[a mean-field microkinetic model on rev-vdW-DF2 (worse than guessing on published processes)] thermally activated ALD of IrSi using IrF6/SiH2Cl2 cycles on IrSi(011) terminated by silicon (cell edges b < a < c), doses: 10 Pa for 2 s then 100 Pa for 10 s, with 5 s purges (remark: this model missed its lab check; some by-products' volatility is assumed; saturation is unsure, as dense layers rebuild the surface; no growth of IrSi; that may be false, as this functional puts deposition too far uphill): net Ir atom uptake per ALD cycle at 100 °C = 0.00 atoms/nm², net Si atom uptake per ALD cycle at 100 °C = 0.00 atoms/nm², net Ir atom uptake per ALD cycle at 200 °C = 0.00 atoms/nm², net Si atom uptake per ALD cycle at 200 °C = 0.00 atoms/nm², net Ir atom uptake per ALD cycle at 300 °C = 0.00 atoms/nm², net Si atom uptake per ALD cycle at 300 °C = 0.00 atoms/nm²
[r2SCAN on r2SCAN+rVV10 geometries] Ir(111), with a quarter layer of O in fcc hollows (2×2), C atom (bonded to H, 2 C and Co; one of 5 alike) of intact adsorbed CoCp(CO)2, coverage 0.98 per nm² (remark: partly dissociated, with a bond stretched by over 18%; at best metastable, as a reacted form is lower; a bond of the surface opens): ground-state Bader charge of C = -0.17 e, final-state partial charge on C from Bader analysis, including the charge of the core hole = -1.25 e, gain in QTAIM electron population of the adsorbate due to the core hole (exaggerates the charge transfer) = 0.79, range of initial-state C 1s core-level shifts among like atoms (max − min) = 0.29 eV
[HSE06 on r2SCAN geometries] amorphous indium zinc oxide with an atomic In:Zn ratio of 1:5, O atom (bonded to 1 In and 3 Zn; 3.26 Å from the defect) at an O vacancy (charge 0; the missing O was bonded to 1 In and 4 Zn; nearest metals Zn at 1.7 Å, Zn at 1.7 Å, In at 2.3 Å, Zn at 2.3 Å and Zn at 2.4 Å) (remark: such values missed their lab check; a learned potential made the glass; it may ionize in a larger cell): oxygen-17 quadrupolar coupling C_Q = 2.28 MHz
[ωB97M-V//ωB97X-D3(BJ)] gaseous CH2CHNH (remark: not checked against measurements): adiabatic electron affinity = 1.16 eV
[ωB97X-D3(BJ)] gaseous Ge(NHMe)(NEtMe), name: (ethylmethylamido)(methylamido)germanium: shortest Ge–N bond length (central atom to ligand) = 1.829 angstrom, maximum centre-to-ligand Ge–N distance = 1.835 angstrom, angle N-Ge-N = 100 degrees
[r2SCAN+rVV10//rev-vdW-DF2] the reaction SiFCH3* → SiCH3* + F* on Ru(0001) (remark: not checked against measurements): ΔrE for separately adsorbed species = 0.43 eV
[B2GP-PLYP-D3(BJ)//ωB97X-D3(BJ)] dissociative (e,2e) reaction of gas-phase ReOCl leading to neutral ReCl and the O⁺ ion (remark: not checked against measurements; a ground state's spin is unsure): thermochemical threshold at 0 K = 20.48 eV
[HSE06 on r2SCAN+rVV10 geometries] antipolar orthorhombic (Pbca) HfO2 with Si on 6.25% of cation sites and uncompensated O vacancies on 3.12% of O sites, stress-free, one quasi-random Hf30Si2O62 cell (remark: not checked against measurements): highest occupied state relative to that of the ferroelectric Pca2_1 phase (anion alignment) = -0.40 eV, anion-aligned conduction band edge, with the polar Pca21 phase's conduction band edge as zero = -0.41 eV